Simulation summary

cleavage of the Si–C bond in Si(CH3)2(OH)-CH3, a molecular model of low-k organosilicate glass, by aqueous HF, 3 additional explicit waters, etchant concentration 1 mol/L, direct mechanism with no adduct formation, alternative to the lowest-energy path located by ωB97M-V/C-PCM//B3LYP-D4 (remark: this method missed its lab check) → ΔG‡ at 25 °C (maximum rise in G from the reactants or any prior minimum) 181.8 kJ mol⁻¹
Si–H oxidation in Si(SiH3)2(OH)–H (Si cluster model) by H2O2(aq), reactants plus 3 explicit H2O, etchant conc. 1 M, multistep oxidative route by ωB97M-V/SMD//B3LYP-D4 (remark: this method missed its lab check; probably too high, as this functional overestimates saddles with a long O-O bond) → ΔG‡ at 25 °C (maximum rise in G from the reactants or any prior minimum) 132.2 kJ mol⁻¹, log10 of the per-bond transition state theory rate in s⁻¹ at 25 °C in 1 M etchant -10.4, base-10 logarithm of the second-order rate constant per bond in L/(mol·s) from the Eyring equation at 25 °C and infinite dilution -10.4
Si–N bond cleavage in Si(NH2)3-N(CH3)SiH3 (a cluster model of SiCN) by HF2⁻ in aqueous solution, plus 3 explicit H2O, etchant conc. 1 M, proceeding associatively by PBE0-D3(BJ)/SMD//B3LYP-D4 (remark: this method missed its lab check; probably overstates the barrier, as another protonated group would leave first; ωB97M-V's Si-N barriers are far below those from measured etch rates) → ΔG‡ at 25 °C (maximum rise in G from the reactants or any prior minimum) 59.5 kJ mol⁻¹, log10 of the per-bond transition state theory rate in s⁻¹ at 25 °C in 1 M etchant 2.4
aqueous cleavage of the Si-O bond of Si(CH3)3-OSi(OH)3 (a cluster model of a silylated oxide or low-k film) by water (helped by NH3), 3 extra explicit H2O, [etchant] = 1 M, associative alternative to the lowest pathway found by PBE0-D3(BJ)/SMD//B3LYP-D4 (remark: this method missed its lab check) → ΔG‡ at 25 °C (maximum rise in G from the reactants or any prior minimum) 100.3 kJ mol⁻¹
attack of HF2⁻ in water that breaks the Si-Si dimer bond (SiF-Si) of a nine-atom Si(100) cage capped with H (a silicon cluster model), plus 3 explicit H2O, etchant conc. 1 M, proceeding associatively by r²SCAN-D4/SMD//B3LYP-D4 (remark: this method missed its lab check) → ΔG‡ at 25 °C (maximum rise in G from the reactants or any prior minimum) 46.4 kJ mol⁻¹, log10 of the per-bond transition state theory rate in s⁻¹ at 25 °C in 1 M etchant 4.7
the aqueous cleavage of the Si-O bond of Si(OH)3-OSn(OH)3 (a cluster model of a silicate of Sn) by HF, 3 further explicit waters, etchant at 1 mol/L, an alternative to the lowest path found, associative path by LC-ωPBE-D3(BJ)/SMD//B3LYP-D4 (remark: this method missed its lab check; the metal has fewer neighbors than in many solids, so may react far more easily than its film; the metal may hold too few waters; forms with a further bridge, which can be much lower, were left out) → ΔG‡ at 25 °C (maximum rise in G from the reactants or any prior minimum) 64.9 kJ mol⁻¹
breaking of the Si-N bond of the SiN_x model cluster Si(NH2)3-NH2 by the H3PO4/H3O⁺ pair in water, microsolvated by 3 additional H2O, c(preassociated etchant) = 1 mol/L, associative path by ωB97M-V/SMD//B3LYP-D4 (remark: this method missed its lab check; probably overstates the barrier, as another protonated group would leave first; ωB97M-V's Si-N barriers are far below those from measured etch rates) → Gibbs free energy barrier at 25 °C (largest rise from the reactants or any preceding minimum, including off-path minima) 82.3 kJ mol⁻¹, log10 of the reaction rate per bond in 1/s from the Eyring equation at 25 °C with the preassociated etchant complex at 1 M -1.6
the aqueous cleavage of the Si-N bond of SiF3-NHSiH3 (a cluster model of silicon nitride) by water (helped by acetic acid), 3 further explicit waters, etchant at 1 mol/L, an alternative to the lowest path found, associative path by LC-ωPBE-D3(BJ)/SMD//B3LYP-D4 (remark: this method missed its lab check; rough, as a constrained structure stands in for a saddle; ωB97M-V's Si-N barriers are far below those from measured etch rates) → ΔG‡ at 25 °C (maximum rise in G from the reactants or any prior minimum) 27.4 kJ mol⁻¹
aqueous-phase Si–N bond breaking by HF in silicon nitride modeled by the Si(NHSiH3)(OH)2-NHSiH3 cluster, plus 3 explicit H2O, etchant conc. 1 M, proceeding associatively by ωB97M-V/SMD//B3LYP-D4 (remark: this method missed its lab check; another path, with a much lower barrier, may be taken instead; ωB97M-V's Si-N barriers are far below those from measured etch rates) → ΔG‡ at 25 °C (maximum rise in G from the reactants or any prior minimum) 52.4 kJ mol⁻¹, log10 of the per-bond transition state theory rate in s⁻¹ at 25 °C in 1 M etchant 3.6, base-10 logarithm of the second-order rate constant per bond in L/(mol·s) from the Eyring equation at 25 °C and infinite dilution 3.6
F⁻-induced Si–O bond scission in the SiO2 model cluster Si(OH)3-OSiH3 in water, plus 6 explicit H2O, etchant conc. 1 M, proceeding associatively by r²SCAN-D4/SMD//B3LYP-D4 (remark: this method missed its lab check) → ΔG‡ at 25 °C (maximum rise in G from the reactants or any prior minimum) 55.9 kJ mol⁻¹, log10 of the per-bond transition state theory rate in s⁻¹ at 25 °C in 1 M etchant 3.0
Ge-H bond scission by HF in GeH(GeH3)F-H (a Ge model cluster) in water, plus 3 explicit H2O, etchant conc. 1 M, proceeding associatively by ωB97M-V/C-PCM//B3LYP-D4 (remark: this method missed its lab check; ωB97M-V's barriers for Ge and SiGe are far above those from measured etch rates) → ΔG‡ at 25 °C (maximum rise in G from the reactants or any prior minimum) 134.7 kJ mol⁻¹, log10 of the per-bond transition state theory rate in s⁻¹ at 25 °C in 1 M etchant -10.8
aqueous cleavage of the Si-O bond of Si(OH)3-OH by H2O2 (keeping its O-O bond), plus 3 explicit H2O, etchant conc. 1 M, proceeding associatively by DLPNO-CCSD(T)/CBS//B3LYP-D4 plus ωB97M-V/SMD solvation (remark: this method missed its lab check) → ΔG‡ at 25 °C (maximum rise in G from the reactants or any prior minimum) 84.4 kJ mol⁻¹, log10 of the per-bond transition state theory rate in s⁻¹ at 25 °C in 1 M etchant -2.0
aqueous-phase Si–N bond breaking by H3PO4 in silicon nitride modeled by the Si(NH2)3-NHSiH3 cluster, plus 3 explicit H2O, etchant conc. 1 M, proceeding associatively by ωB97M-V/SMD//B3LYP-D4 (remark: this method missed its lab check; probably overstates the barrier, as another protonated group would leave first; ωB97M-V's Si-N barriers are far below those from measured etch rates) → ΔG‡ at 25 °C (maximum rise in G from the reactants or any prior minimum) 57.0 kJ mol⁻¹, log10 of the per-bond transition state theory rate in s⁻¹ at 25 °C in 1 M etchant 2.8
Si-O bond breaking by H2O, with assistance from HF, in the water-solvated Si(OH)3-OSiH3 cluster model of SiO2, 3 extra explicit H2O, [etchant] = 1 M, associative alternative to the lowest pathway found by ωB97M-V/SMD//B3LYP-D4 (remark: this method missed its lab check) → ΔG‡ at 25 °C (maximum rise in G from the reactants or any prior minimum) 87.9 kJ mol⁻¹
the aqueous cleavage of the Ge-Ge bond of GeH(SiH3)2-GeH3 (a cluster model of SiGe) by HF2⁻, 3 further explicit waters, etchant at 1 mol/L, an alternative to the lowest path found, direct path with no adduct by PBE0-D3(BJ)/SMD//B3LYP-D4 (remark: this method missed its lab check; ωB97M-V's barriers for Ge and SiGe are far above those from measured etch rates) → ΔG‡ at 25 °C (maximum rise in G from the reactants or any prior minimum) 177.4 kJ mol⁻¹
oxidative attack of HO2⁻ on the Ge–H bond of the germanium model cluster GeH(GeH3)(OH)-H in water, with 3 extra explicit solvent waters and 1 molar etchant, an alternative (concerted oxidation) to the lowest-lying pathway found by LC-ωPBE-D3(BJ)/SMD//B3LYP-D4 (remark: this method missed its lab check; ωB97M-V's barriers for Ge and SiGe are far above those from measured etch rates) → ΔG‡ at 25 °C (maximum rise in G from the reactants or any prior minimum) 160.9 kJ mol⁻¹
reaction in water of the OH⁻ anion with the silicon nitride model compound SiF3-NH2 to break the Si–N bond, plus 3 explicit H2O, etchant conc. 1 M, proceeding associatively by r²SCAN-D4/SMD//B3LYP-D4 (remark: this method missed its lab check; ωB97M-V's Si-N barriers are far below those from measured etch rates) → ΔG‡ at 25 °C (maximum rise in G from the reactants or any prior minimum) 34.7 kJ mol⁻¹, log10 of the per-bond transition state theory rate in s⁻¹ at 25 °C in 1 M etchant 6.7
breaking of the germanium-hydrogen bond in Ge(SiH3)2(OH)-H (a molecular model of SiGe) by the F⁻ ion in water, plus 3 explicit H2O, etchant conc. 1 M, proceeding associatively by ωB97M-V/SMD//B3LYP-D4 (remark: this method missed its lab check; ωB97M-V's barriers for Ge and SiGe are far above those from measured etch rates) → ΔG‡ at 25 °C (maximum rise in G from the reactants or any prior minimum) 145.1 kJ mol⁻¹, log10 of the per-bond transition state theory rate in s⁻¹ at 25 °C in 1 M etchant -12.6, base-10 logarithm of the second-order rate constant per bond in L/(mol·s) from the Eyring equation at 25 °C and infinite dilution -12.6
aqueous cleavage of the Si-Br bond of Si(SiH3)3-Br (a cluster model of silicon after a halogen's etch) by water (helped by F⁻), 3 additional explicit waters, etchant concentration 1 mol/L, direct mechanism with no adduct formation, alternative to the lowest-energy path located by LC-ωPBE-D3(BJ)/SMD//B3LYP-D4 (remark: this method missed its lab check; rough, as a constrained structure stands in for a saddle) → ΔG‡ at 25 °C (maximum rise in G from the reactants or any prior minimum) 32.6 kJ mol⁻¹
the aqueous cleavage of the Si-P bond of SiH2(OH)-PH2 (a cluster model of phosphorus-doped silicon) by HF, 3 further explicit waters, etchant at 1 mol/L, an alternative to the lowest path found, associative path by LC-ωPBE-D3(BJ)/SMD//B3LYP-D4 (remark: this method missed its lab check) → ΔG‡ at 25 °C (maximum rise in G from the reactants or any prior minimum) 60.1 kJ mol⁻¹
oxidation of the Ge-Ge bond in the SiGe cluster model Ge(GeH3)(SiH3)(OH)-GeH3 by aqueous H2O2, reactants plus 3 explicit H2O, etchant conc. 1 M, multistep oxidative route by ωB97M-V/C-PCM//B3LYP-D4 (remark: this method missed its lab check; ωB97M-V's barriers for Ge and SiGe are far above those from measured etch rates) → ΔG‡ at 25 °C (maximum rise in G from the reactants or any prior minimum) 155.3 kJ mol⁻¹, log10 of the per-bond transition state theory rate in s⁻¹ at 25 °C in 1 M etchant -14.4
the aqueous cleavage of the Si-N bond of Si(NH2)3-N(SiH3)2 (a cluster model of silicon nitride) by two HF, 3 further explicit waters, etchant at 1 mol/L, its parts already together, associative path by LC-ωPBE-D3(BJ)/SMD//B3LYP-D4 (remark: this method missed its lab check; probably overstates the barrier, as another protonated group would leave first; another path, with a much lower barrier, may be taken instead; ωB97M-V's Si-N barriers are far below those from measured etch rates) → ΔG‡ at 25 °C (maximum rise in G from the reactants or any prior minimum) 75.6 kJ mol⁻¹, log10 of the reaction rate per bond in 1/s from the Eyring equation at 25 °C with the preassociated etchant complex at 1 M -0.5
the aqueous cleavage of the Si-N bond of SiF3-N(SiH3)2 (a cluster model of silicon nitride) by water (helped by NH3), 3 further explicit waters, etchant at 1 mol/L, an alternative to the lowest path found, associative path by PBE0-D3(BJ)/SMD//B3LYP-D4 (remark: this method missed its lab check; ωB97M-V's Si-N barriers are far below those from measured etch rates) → ΔG‡ at 25 °C (maximum rise in G from the reactants or any prior minimum) 50.1 kJ mol⁻¹
aqueous cleavage of the Si-O bond of Si(CH2Cl)(OH)2-OSiH3 (a cluster model of a low-k film or a silane's monolayer) by water (helped by H3PO4), 3 extra explicit H2O, [etchant] = 1 M, associative alternative to the lowest pathway found by ωB97M-V/C-PCM//B3LYP-D4 (remark: this method missed its lab check) → ΔG‡ at 25 °C (maximum rise in G from the reactants or any prior minimum) 105.6 kJ mol⁻¹